DFT results

PBEsol on r²SCAN geometries run on excess Ir atom in non-crystalline Pd78Cu6Si16, relaxed from the largest voids, site-averaged (remark: the same calculation in r2SCAN missed its lab check; a learned potential made the glass; single hops understate the barrier to diffusion) finished: min E_m (single hop) = 1.05 eV
r²SCAN run on excess Cu atom in non-crystalline W36Si14N50, relaxed from the largest voids, site-averaged (remark: this method missed its lab check; a learned potential made the glass; the glass settled further at some sites; single hops understate the barrier to diffusion) finished: min E_m (single hop) = 0.87 eV, dissolution energy at the saddle point of the lowest-barrier hop, relative to bulk Cu = 1.36 eV
PBEsol on r²SCAN geometries run on excess Cu atom in non-crystalline Ti42C17N41, relaxed from the largest voids, site-averaged (remark: the same calculation in r2SCAN missed its lab check; a learned potential made the glass; single hops understate the barrier to diffusion) finished: min E_m (single hop) = 0.79 eV, dissolution energy at the saddle point of the lowest-barrier hop, relative to bulk Cu = 1.22 eV
RPBE on r²SCAN geometries run on excess Re atom in non-crystalline Ru50Ta50, relaxed from the largest voids, site-averaged (remark: the same calculation in r2SCAN missed its lab check; a learned potential made the glass; single hops understate the barrier to diffusion) finished: min E_m (single hop) = 1.37 eV
r²SCAN run on excess Mo atom in non-crystalline Ti37Al27C36, relaxed from the largest voids, site-averaged (remark: this method missed its lab check; a learned potential made the glass; single hops understate the barrier to diffusion) finished: min E_m (single hop) = 1.57 eV, dissolution energy at the saddle point of the lowest-barrier hop, relative to bulk Mo = 1.87 eV
r²SCAN run on excess Cu atom in non-crystalline W39Si23N38, relaxed from the largest voids, site-averaged (remark: this method missed its lab check; a learned potential made the glass; single hops understate the barrier to diffusion) finished: min E_m (single hop) = 0.85 eV, dissolution energy at the saddle point of the lowest-barrier hop, relative to bulk Cu = 1.18 eV
r²SCAN run on excess Au atom in non-crystalline TiSi, relaxed from the largest voids, site-averaged (remark: this method missed its lab check; a learned potential made the glass; single hops understate the barrier to diffusion) finished: min E_m (single hop) = 0.99 eV, dissolution energy at the saddle point of the lowest-barrier hop, relative to bulk Au = 1.49 eV
PBEsol on r²SCAN geometries run on excess Cu atom in non-crystalline TaC, relaxed from the largest voids, site-averaged (remark: the same calculation in r2SCAN missed its lab check; a learned potential made the glass; other atoms move most in some hops; the glass settled further at some sites; single hops understate the barrier to diffusion) finished: min E_m (single hop) = 1.25 eV, dissolution energy at the saddle point of the lowest-barrier hop, relative to bulk Cu = 0.91 eV
r²SCAN run on excess Si atom in non-crystalline TaN, relaxed from the largest voids, site-averaged (remark: this method missed its lab check; a learned potential made the glass; the glass settled further at some sites; a lower path may be missing; single hops understate the barrier to diffusion) finished: min E_m (single hop) = 1.66 eV, dissolution energy at the saddle point of the lowest-barrier hop, relative to bulk Si = 2.32 eV
r²SCAN run on excess W atom in non-crystalline Ti38B25N37, relaxed from the largest voids, site-averaged (remark: this method missed its lab check; a learned potential made the glass; the glass settled further at some sites; single hops understate the barrier to diffusion) finished: min E_m (single hop) = 2.47 eV, dissolution energy at the saddle point of the lowest-barrier hop, relative to bulk W = 3.37 eV
PBEsol on r²SCAN geometries run on excess Ir atom in non-crystalline W2N, relaxed from the largest voids, site-averaged (remark: the same calculation in r2SCAN missed its lab check; a learned potential made the glass; the glass settled further at some sites; single hops understate the barrier to diffusion) finished: min E_m (single hop) = 1.65 eV, dissolution energy at the saddle point of the lowest-barrier hop, relative to bulk Ir = 1.71 eV
r²SCAN run on excess Ag atom in non-crystalline TaN, relaxed from the largest voids, site-averaged (remark: this method missed its lab check; a learned potential made the glass; the glass settled further at some sites; single hops understate the barrier to diffusion) finished: min E_m (single hop) = 2.92 eV, dissolution energy at the saddle point of the lowest-barrier hop, relative to bulk Ag = 4.57 eV
r²SCAN run on excess Mo atom in non-crystalline Hf41Si11N48, relaxed from the largest voids, site-averaged (remark: this method missed its lab check; a learned potential made the glass; single hops understate the barrier to diffusion) finished: min E_m (single hop) = 1.69 eV, dissolution energy at the saddle point of the lowest-barrier hop, relative to bulk Mo = 3.03 eV
PBEsol on r²SCAN geometries run on an extra Ga atom in amorphous Ti42C17N41, relaxed from the largest voids, mean over sites (remark: the same calculation in r2SCAN missed its lab check; a learned potential made the glass; single hops understate the barrier to diffusion) finished: min E_m (single hop) = 0.52 eV, dissolution energy at the saddle point of the lowest-barrier hop, relative to bulk Ga = 0.93 eV
r²SCAN run on an extra Ta atom in amorphous WSi2, relaxed from the largest voids, mean over sites (remark: this method missed its lab check; a learned potential made the glass; single hops understate the barrier to diffusion) finished: min E_m (single hop) = 1.48 eV, dissolution energy at the saddle point of the lowest-barrier hop, relative to bulk Ta = 1.00 eV
PBEsol on r²SCAN geometries run on an extra Na atom in amorphous W4N, relaxed from the largest voids, mean over sites (remark: the same calculation in r2SCAN missed its lab check; a learned potential made the glass; the glass settled further at some sites; single hops understate the barrier to diffusion) finished: min E_m (single hop) = 2.46 eV, dissolution energy at the saddle point of the lowest-barrier hop, relative to bulk Na = 5.15 eV
PBEsol on r²SCAN geometries run on an extra W atom in amorphous Ti42Si8N50, relaxed from the largest voids, mean over sites (remark: the same calculation in r2SCAN missed its lab check; a learned potential made the glass; the glass settled further at some sites; single hops understate the barrier to diffusion) finished: min E_m (single hop) = 1.62 eV, dissolution energy at the saddle point of the lowest-barrier hop, relative to bulk W = 2.17 eV
PBEsol on r²SCAN geometries run on an extra W atom in amorphous Ta75Si25, relaxed from the largest voids, mean over sites (remark: the same calculation in r2SCAN missed its lab check; a learned potential made the glass; single hops understate the barrier to diffusion) finished: min E_m (single hop) = 1.34 eV, dissolution energy at the saddle point of the lowest-barrier hop, relative to bulk W = 2.78 eV
r²SCAN run on excess Cu atom in non-crystalline Ru72B28, relaxed from the largest voids, site-averaged (remark: this method missed its lab check; a learned potential made the glass; single hops understate the barrier to diffusion) finished: min E_m (single hop) = 1.69 eV
RPBE on r²SCAN geometries run on excess Cu atom in non-crystalline Ni50Ta50, relaxed from the largest voids, site-averaged (remark: the same calculation in r2SCAN missed its lab check; a learned potential made the glass; other atoms move most in some hops; single hops understate the barrier to diffusion) finished: min E_m (single hop) = 1.44 eV
PBEsol on r²SCAN geometries run on excess La atom in non-crystalline Ta50Si20N30, relaxed from the largest voids, site-averaged (remark: the same calculation in r2SCAN missed its lab check; a learned potential made the glass; some hops end in hardly any well; single hops understate the barrier to diffusion) finished: min E_m (single hop) = 1.32 eV, dissolution energy at the saddle point of the lowest-barrier hop, relative to bulk La = 2.20 eV
PBEsol on r²SCAN geometries run on excess B atom in non-crystalline TiN, relaxed from the largest voids, site-averaged (remark: the same calculation in r2SCAN missed its lab check; a learned potential made the glass; some hops don't start from their lowest state; single hops understate the barrier to diffusion) finished: min E_m (single hop) = 1.00 eV, dissolution energy at the saddle point of the lowest-barrier hop, relative to bulk B = 1.27 eV
RPBE on r²SCAN geometries run on excess Ir atom in non-crystalline Ru50Ti50, relaxed from the largest voids, site-averaged (remark: the same calculation in r2SCAN missed its lab check; a learned potential made the glass; single hops understate the barrier to diffusion) finished: min E_m (single hop) = 1.21 eV
PBEsol on r²SCAN geometries run on an extra Cu atom in amorphous Ta4N5, relaxed from the largest voids, mean over sites (remark: the same calculation in r2SCAN missed its lab check; a learned potential made the glass; the glass settled further at some sites; single hops understate the barrier to diffusion) finished: min E_m (single hop) = 1.14 eV, dissolution energy at the saddle point of the lowest-barrier hop, relative to bulk Cu = 1.91 eV